crystal; space group; case; method; remark; result
HfSiO4; I41/amd; Fe on Hf's site, charge +1, spin 7/2, about C1 symmetry, nucleus: O with 1 Si at 1.63 Å, 1 Fe at 2.03 Å and 1 Hf at 2.13 Å, 2.03 Å from the atom with the most spin; r2SCAN on HSE06 geometries; -; "¹⁷O quadrupole coupling constant 2.83 MHz; Voronoi spin population of the atom 0.138 electrons"
low quartz (SiO2); -; Tc_Si, charge -1, spin 2, about C2 symmetry, nucleus: O with 1 Si at 1.58 Å and 1 Tc at 1.96 Å, 1.96 Å from the atom with the most spin, mean of 2 alike; r2SCAN on HSE06 geometries; -; "¹⁷O quadrupole coupling constant -3.42 MHz; Voronoi spin population of the atom 0.167 electrons"
orthorhombic HfO2; Pca2_1; Al_Hf-Y_Hf, charge -1, spin 1/2, about C1 symmetry, nucleus: O with 1 Al at 1.99 Å, 2 Hf at 2.06 to 2.19 Å and 1 O at 2.28 Å, 2.28 Å from the atom with the most spin; r2SCAN on HSE06 geometries; "this charge is never the stable one; the electron may be partly the host's own"; "¹⁷O quadrupole coupling constant -3.53 MHz; Voronoi spin population of the atom 0.281 electrons"
m-ZrO2; -; Mg_Zr-Si_Zr, charge -1, spin 1/2, about C1 symmetry, nucleus: O with 3 Zr at 2.06 to 2.18 Å, 2.51 Å from the atom with the most spin; PBEsol on HSE06 geometries; "this charge is never the stable one; the sign means little, as η is near 1"; ¹⁷O quadrupole coupling constant -1.86 MHz
cubic Y2O3; Ia-3; Ge on Y's site next to Zr on Y's site, charge +1, spin 1/2, on the Y site with 6 O at a mean 2.28 Å and the Y site with 6 O at a mean 2.28 Å, about C1 symmetry, nucleus: O with 1 Ge at 1.84 Å and 3 Y at 2.33 to 2.44 Å, 1.84 Å from the atom with the most spin; r2SCAN on HSE06 geometries; this charge is never the stable one; "¹⁷O quadrupole coupling constant -4.37 MHz; Voronoi spin population of the atom 0.082 electrons"
beta-Ga2O3; C2/m; K_Ga, charge -1, spin 1/2, on the Ga site with 6 O at a mean 2.00 Å, about C1 symmetry, nucleus: O with 2 Ga at 1.91 to 2.08 Å and 1 K at 2.35 Å, with the most spin; r2SCAN on HSE06 geometries; this charge is never the stable one; "¹⁷O quadrupole coupling constant -11.1 MHz; Voronoi spin population of the atom 0.746 electrons"
bixbyite In2O3; Ia-3; Ti on In's site next to interstitial O, charge +2, spin 1/2, on the In site with 6 O at a mean 2.19 Å, about C1 symmetry, nucleus: O with 1 O at 1.31 Å, 1 Ti at 2.09 Å and 1 In at 2.29 Å, 1.31 Å from the atom with the most spin; r2SCAN on HSE06 geometries; -; "¹⁷O quadrupole coupling constant -13.9 MHz; Voronoi spin population of the atom 0.389 electrons"